Computed values

* Mg5Y [#155]: PBEsol formation energy 0.02 eV atom⁻¹